Simulation summary

According to r2SCAN+rVV10, a surface Zn atom (bonded to 3 O, and to N of the adsorbate; 1.1 Å below the adsorbate-free surface's top heavy atom; one of 2 alike) beside intact adsorbed Hf(NMe2)4 on (0001)-oriented wurtzite-phase ZnO, surface-hydroxylated to 5.6 bridging OH groups/nm² (adsorption density 0.92 nm⁻²) (remark: the slab has an unscreened polarization field; a bond of the surface opens) has a shortest Zn–O bond of 1.99 Å, a length of the longest zinc–oxygen bond of 2.03 Å and a Zn–N bond length to the adsorbate of 2.07 Å.
According to r2SCAN, a P–vacancy defect pair (P(N)–V(Ga)) in α-GaN (net magnetization 1 μB (q = -2), 0 μB (q = -3)) (remark: the same atoms are lower as another defect; one charge would lose its carrier to a band; such values missed their lab check) has a PL FWHM (0 K, hole capture, initial charge -3) of 0.34 eV.
At the HSE06 ΔSCF level, an O atom (bonded to 4 Hf at 2.20 to 2.46 Å; 1.3 Å from the defect's centre; 3.0 Å into the amorphous HfO2 from the interface) at an O vacancy (charge +2; 3.7 Å into the amorphous HfO2 from the interface) in a stack of a-HfO2/a-InGaZnO4 stack (remark: atoms' shifts narrowly missed their lab check; one small model of the interface; includes a wider rearrangement of the stack) shows an O 1s core-level shift (CLS) referenced to the same atom in the defect-free cell of 0.63 eV.
According to r2SCAN molecular dynamics, the recoil ejection of HfBr from the surface of m-HfO2(-111) surface, modified from bare by replacing O with 2 Br (3.1 nm⁻²) (27.44 eV recoil along the outward surface normal applied to HfBr as a unit, bridging ligands included, 4 Hf-O, 1 Hf-Br and 1 Br-Hf surface bonds, Hf 2.50 Å beneath the topmost atom, 1.31 nm² supercell, T = 0 K, single MD trajectory, fragment taken as the kicked atoms with any ligands carried along, less any that detached) has a kinetic energy of the leaving fragment in the normal direction, t = 101.82 fs of 7.66 eV, a kinetic energy of the leaving fragment in the normal direction, t = 123.02 fs of 5.86 eV, a kinetic energy of the leaving fragment in the normal direction, t = 148.61 fs of 4.60 eV, a kinetic energy of the leaving fragment in the normal direction, t = 177.53 fs of 3.51 eV, a kinetic energy of the leaving fragment in the normal direction, t = 210.26 fs of 3.35 eV and a kinetic energy of the leaving fragment in the normal direction, t = 239.96 fs of 3.16 eV.
According to rev-vdW-DF2, the reaction N2H4* → NH2NH* + H* on Ru(0001) precovered with 1.3 COD per nm² (1.59 nm² cell, cod: 1,5-cyclooctadiene) has a N-H bond length in the transition state (breaking bond) of 1.50 Å, a rigid-slab imaginary frequency at the first-order saddle point, given as a positive number of 1231 1/cm, a net adsorbate charge at the transition state from Bader analysis of -0.22 e and a ZPE(TS) − ZPE(reactant state) of -0.26 eV.
At the LC-ωPBE-D3(BJ)/SMD//B3LYP-D4 level, the reaction H2O + Sc(OH)2(NHScF2(H2O))(H2O) → Sc(OH)2(NH2)(H2O) + ScF2(OH)(H2O) in water (1 M undissociated species in pure water, implicit solvent only) (remark: checked against only a few measurements) shows a free energy of reaction ΔGr (T = 25 °C) of -48.1 kJ/mol.
At the r2SCAN level, an O atom (bonded to 1 Ga and 3 Zn at 1.83 to 2.04 Å) in amorphous Ga-Zn oxide (Ga:Zn = 1:5) (defect-free, quenched sample 6) (remark: such values missed their lab check; a learned potential made the glass) shows a C_Q (e²qQ/h) of ¹⁷O of 2.77 MHz and an asymmetry parameter η of the electric field gradient tensor of 0.35.
At the r2SCAN level, a Zn atom (bonded to 4 O; 3.81 Å from the defect) at an O vacancy holding one H (charge -1; as H on metal; the missing O was bonded to 2 In and 2 Zn; nearest metals Zn at 1.8 Å, Zn at 2.0 Å, In at 2.1 Å, In at 2.6 Å and Zn at 3.8 Å) in amorphous-phase InGaZnO4 (remark: not checked against measurements; a learned potential made the glass; it may ionize in a larger cell; metals trap two of the electrons, and in HSE06 such forms are almost never as stable as charge +1; without the cell's charged background, about 0.2 eV higher per unit of positive charge; with the core hole its sign may differ) shows an initial-state ΔBE(Zn 1s) vs. the Zn mean in the defect-free film of -0.10 eV and a Zn 1s binding energy shift in the initial-state approximation, relative to the same atom without the defect of 0.27 eV.
According to PBEsol ΔSCF on r2SCAN geometries, a Ga–Ga defect pair (Ga(Mg)–Ga(Mg)) in rock salt MgO (charge 0, atom: Ga with 6 O at 2.23 to 2.39 Å, part of the defect) (remark: such values missed their lab check, which had only other elements) has a Ga 2p core-level binding energy shift relative to substitutional Ga on the Mg site in charge state +1 of -2.15 eV.
According to DD-PBE0 on HSE06 geometries, a B–Ga defect pair (B(Ga)–Ga(As)) in zinc blende GaAs [F-43m, No. 216] (charge -1, spin 1/2, about Cs symmetry, nucleus: As with 4 Ga at 2.45 to 2.46 Å, 4.1 Å from the atom with the most spin, mean of 2 alike) has a Voronoi atomic spin population ρ of 0.019 electrons.
At the HISS + one-dimensional multiphonon theory with HSE06 coupling level, a Si dopant on an Al site in θ-Al2O3 [C2/m, No. 12] (Al site, CN = 4 (O), d_avg = 1.77 Å, M = 1 μB (q = 0), 0 μB (q = -1)) (remark: one charge is never the lowest (negative U); a lower electronic state was found; such values missed their lab check badly, and real capture can be far faster) shows a direct non-radiative multiphonon capture cross-section for electrons at room temperature, defect initially in charge state 0 of 1.3e-15 cm².
At the rev-vdW-DF2//r2SCAN+rVV10 level, the reaction MoCl4* → MoCl3* + Cl* (further dissociation; following MoCl5 → MoCl4* + Cl*; the grafted Mo is bonded to three Rh of the surface) on bare Rh(111) (0.99 nm² cell) (remark: not checked against measurements; its electronic state is in doubt; r2SCAN+rVV10's magnetism here may be an artefact) shows a forward activation energy of 0.30 eV and a reverse barrier of 0.02 eV.
At the RPBE at r2SCAN's lattice level, a Mg dopant on a Si site in 4H-SiC (4H host, defect with charge +1 and trigonal C3v symmetry) shows a ⟨d(Mg–C)⟩ over 4 C neighbors of the defect Mg of 2.115 Å.
According to r2SCAN, Zr in the fcc-Cu Σ9(111)/(-1-15)[1-10] asymmetric tilt GB (Cu substitutional site, 3.2 Å off the boundary plane, 1 solute/1.00 nm²) (remark: this method missed its lab check) has a solute segregation energy, referenced to a substitutional site in bulk Cu (negative values favour segregation) of -0.58 eV.
According to r2SCAN+rVV10, the band of the symmetric C-H stretch of CH3 bonded to C (mixed with the antisymmetric C-H stretch of CH2 bonded to C and N; one mode per cell) at the reacting site after the step (O)2Hf(NEtMe)2* + H2O → (O)2Hf(NEtMe)(OH)* + HNEtMe (earlier: Hf(NEtMe)4 binds at O-H and loses NEtMe as HNEtMe, then the grafted group loses NEtMe as HNEtMe to another O-H) on amorphous SiO2 slab bearing 4.1 OH per square nanometer of surface (cell area 1.5 nm²) (remark: not checked against measurements; one small patch, and a learned potential made the glass; the product may have lower forms) has an IIR per cell (E ⊥ surface) of 22 km/mol.
According to RPBE//r2SCAN+rVV10, the reaction N-H* + In(acac)3 → N-In(acac)2* + Hacac (first ligand exchange) on β-Si3N4(0001) (NH2: 6.0/nm², NH: 6.0/nm²) (1.50 nm² supercell) (remark: not checked against measurements) has a reactant Ead (negative for exothermic adsorption) of 1.06 eV, a ΔE from infinitely separated reactants to infinitely separated products of 1.44 eV, an E(separated products) − E(separated reactants) at the best site found of 1.11 eV, an E(adsorbed products before desorption) − E(separated reactants) of 2.23 eV and a desorption energy of the gas-phase product of -0.79 eV.
At the r2SCAN with HSE06 band edges level, N in an interstitial position in cubic Sc2O3 [Ia-3, No. 206] (remark: a lower state may be missing; a charge may not be stable; the host's gap may be too narrow) shows a double donor level (+2/+1) above Ev of 1.86 eV, a double donor level (+2/+1) below Ec of 3.83 eV, a donor level (+1/0) above Ev of 1.99 eV and a donor ionization energy (+1/0) of 3.70 eV.
According to HSE06, a Fe dopant on a Ti site in rhombohedral TiBaO3 (remark: this method missed its lab check on levels) has a PL FWHM (300 K, hole capture, initial charge -2) of 0.68 eV.
At the r2SCAN level, an O atom (bonded to 3 Ga at 1.89 to 1.97 Å) in amorphous-phase Ga2O3 (defect-free quenched configuration #6) (remark: such values missed their lab check; a learned potential made the glass) shows a C_Q (e²qQ/h) of ¹⁷O of 4.67 MHz and an asymmetry parameter η of the electric field gradient tensor of 0.34.
At the r2SCAN level, an O atom (bonded to 4 In; 3.11 Å from the defect) at an O vacancy holding two H (charge 0; as two H on metals; the missing O was bonded to 3 In; nearest metals In at 2.2 Å, In at 2.3 Å, In at 2.4 Å, In at 3.2 Å and In at 3.2 Å) in amorphous-phase In2O3 (remark: such values missed their lab check; a learned potential made the glass) shows a C_Q (e²qQ/h) of ¹⁷O of 2.39 MHz and an asymmetry parameter η of the electric field gradient tensor of 0.71.
At the r2SCAN+rVV10 level, Pca2₁ Hf0.5Zr0.5O2 with 6.25% Ca on cation sites, compensated by vacancies on 3.12% of O sites (in-plane lattice fixed to the polar phase's (001) plane at +2% biaxial strain, most stable orientation of this phase, one Hf15Zr15Ca2O62 special quasirandom structure) (remark: not checked against measurements) shows a relative energy with respect to the ferroelectric Pca2_1 film of -18.1 meV per formula unit.
According to PBEsol, Ruddlesden-Popper Ba4Zr3O10 ((001) film at -2% biaxial strain, space group Cmce, the ideal Ruddlesden-Popper cell's axes a ≤ b) (remark: the same calculation in r2SCAN+rVV10 missed its lab check; the Ruddlesden-Popper cell can't hold tilts that may lower it; r2SCAN+rVV10 missed a lab check of how strain shifts anatase's soft mode) has a soft phonon frequency for polarization along a of 117 1/cm, a soft-mode wavenumber along b of 117 1/cm, a soft-mode frequency along the c axis of 147 1/cm, a fractional soft-mode contribution to ε_ion along a of 0.23, a soft-mode dielectric strength normalised to the sum over all polar phonons (E ∥ b) of 0.23 and a ratio of the soft-mode dielectric strength to the ionic permittivity along c of 0.32.
According to HSE06 on r2SCAN geometries, a Zn atom (bonded to 4 O; 3.92 Å from the defect) (the higher in coupling of 2 such) at an O vacancy holding one H (charge +1; as H on metal; the missing O was bonded to 1 Ga and 3 Zn; nearest metals Zn at 1.9 Å, Zn at 1.9 Å, Ga at 2.4 Å, Zn at 3.0 Å and Ga at 3.4 Å) in In-Ga-Zn oxide (amorphous, 1:3:2 metal atomic ratio) (remark: such values missed their lab check; a learned potential made the glass) has a zinc-67 quadrupolar coupling C_Q of -13.2 MHz.
According to harmonic transition-state theory on rev-vdW-DF2, the elementary step cyclo[CH(SiCl3)CHCHCHCH]* → cyclo[CH(SiCl2)CHCHCHCH]* + Cl* on C54-type TiSi2(131) with mixed Si/Ti termination (lattice setting a < b < c) (remark: this method missed its lab check on barriers) has a log10 k_fwd (s⁻¹) at 200 °C of 7.0, a log10 k_fwd (s⁻¹) at 300 °C of 7.9, a log10 k_fwd (s⁻¹) at 400 °C of 8.6, a log10 of the reverse reaction rate per site in s⁻¹ at unit coverages and 300 °C of -10.9 and a log10 of the reactive sticking probability at 300 °C of 0.0.